YTaO4 in P21, No. 4, +1.6% biaxial strain in the (001) plane
functional: PET-OMat-S+D3(BJ) (machine-learned potential)
elastic strain energy: 6.609 meV/atom
avg. in-plane stress (+ = tension): 5.447 GPa

ordered In0.25Ga0.75Se0.25S0.75 in P3m1, No. 156, -3% uniaxial strain along [0001], other dimensions held
functional: PET-OMAD-S+D3(BJ) (machine-learned potential)
elastic strain energy: 4.103 meV/atom
uniaxial normal stress (compression negative): -2.169 GPa

CaCo2Zn9 in P6/mmm, -2.4% biaxial strain in the (0001) plane
functional: DFT-PBEsol
elastic strain energy: 7.985 meV/atom
avg. in-plane stress (+ = tension): -3.301 GPa

SnGeSiSe6 in P2, No. 3, +1.6% biaxial strain in the (100) plane, other dimensions held
functional: MACE-MPA-0 (machine-learned potential)
elastic strain energy: 3.851 meV/atom
avg. in-plane stress (+ = tension): 0.945 GPa

Ba2BiSbO6 in Fm-3m, +2% uniaxial strain along [111]
functional: SevenNet-0 (machine-learned potential)
elastic strain energy: 2.334 meV/atom
uniaxial normal stress (compression negative): 2.272 GPa

Mn2Ir2SnSi in Pmn21, +2% biaxial strain in the (001) plane
functional: PET-OMat-S (machine-learned potential)
elastic strain energy: 2.465 meV/atom
avg. in-plane stress (+ = tension): 1.283 GPa

ordered Sn0.25Si0.25Ge0.5 in R3m, No. 160, +2.4% biaxial strain in the (0001) plane
functional: GFN1-xTB (tight binding)
elastic strain energy: 10.05 meV/atom
avg. in-plane stress (+ = tension): 2.571 GPa

AlInO3 in R3c, No. 161, -3% uniaxial strain along [11-20]
functional: MACE-MPA-0 (machine-learned potential)
elastic strain energy: 7.824 meV/atom
uniaxial normal stress (compression negative): -7.779 GPa

ordered Si0.5Ge0.5 in Pmm2, No. 25, +2.4% biaxial strain in the (001) plane, other dimensions held
functional: GFN1-xTB (tight binding)
elastic strain energy: 13.15 meV/atom
avg. in-plane stress (+ = tension): 3.520 GPa

NiPtCd2Al8 in P2/m, +0.75% biaxial strain in the (001) plane
functional: MACE-MPA-0 (machine-learned potential)
elastic strain energy: 0.833 meV/atom
avg. in-plane stress (+ = tension): 0.980 GPa

β-SiC, +1.5% biaxial strain in the (001) plane
functional: EDIP (force field)
elastic strain energy: 6.116 meV/atom
avg. in-plane stress (+ = tension): 6.132 GPa

gray As, +2.4% uniaxial strain along [1-100], other dimensions held
functional: SevenNet-l3i5+D3(BJ) (machine-learned potential)
elastic strain energy: 4.108 meV/atom
uniaxial normal stress (compression negative): 2.531 GPa

InN in F-43m, No. 216, -4.5% biaxial strain in the (001) plane
functional: DFT (LDA)
elastic strain energy: 30.69 meV/atom
avg. in-plane stress (+ = tension): -7.517 GPa

γ-GaSe in R3m, +2% biaxial strain in the (0001) plane, other dimensions held
functional: PBE+D3(BJ)
elastic strain energy: 6.296 meV/atom
avg. in-plane stress (+ = tension): 2.159 GPa

ordered Sn0.25Ge0.75Te in C2/m, No. 12, -3.6% uniaxial strain along [100], other dimensions held
functional: MACE-MPA-0 (machine-learned potential)
elastic strain energy: 8.130 meV/atom
uniaxial normal stress (compression negative): -2.597 GPa

4H-ZnS in P63mc, -0.75% biaxial strain in the (0001) plane
functional: Stillinger-Weber (force field)
elastic strain energy: 0.795 meV/atom
avg. in-plane stress (+ = tension): -0.885 GPa

ordered WS0.25Se1.75 in P3m1, No. 156, -2% uniaxial strain along [11-20]
functional: MACE-MPA-0+D3(BJ) (machine-learned potential)
elastic strain energy: 5.133 meV/atom
uniaxial normal stress (compression negative): -4.139 GPa

NaMgVO4 in Cmcm, No. 63, +2% uniaxial strain along [001]
functional: DFT-PBEsol
elastic strain energy: 1.861 meV/atom
uniaxial normal stress (compression negative): 2.654 GPa

B2 NiMn, -2% biaxial strain in the (001) plane
functional: DFT-PBE
remark: doubtful
elastic strain energy: 0.551 meV/atom

MnNi3 in Pm-3m, -0.8% biaxial strain in the (110) plane
functional: MACE-MPA-0 (machine-learned potential)
elastic strain energy: 1.712 meV/atom
avg. in-plane stress (+ = tension): -3.046 GPa

ordered NiGe0.125Si0.875 in Pm, No. 6, -1% biaxial strain in the (100) plane
functional: MACE-MPA-0 (machine-learned potential)
elastic strain energy: 1.926 meV/atom
avg. in-plane stress (+ = tension): -2.552 GPa

ordered Cd0.8Hg0.2Se in P3m1, No. 156, -1.2% biaxial strain in the (0001) plane
functional: DFT-r2SCAN
elastic strain energy: 2.437 meV/atom
avg. in-plane stress (+ = tension): -1.000 GPa

BiAlO3 in R3m, No. 160, -1.2% biaxial strain in the (0001) plane
functional: DFT (LDA)
elastic strain energy: 4.336 meV/atom
avg. in-plane stress (+ = tension): -5.563 GPa

FeCo2Ni in Cmmm, No. 65, -1.5% biaxial strain in the (001) plane, other dimensions held
functional: MACE-MPA-0 (machine-learned potential)
elastic strain energy: 6.637 meV/atom
avg. in-plane stress (+ = tension): -6.679 GPa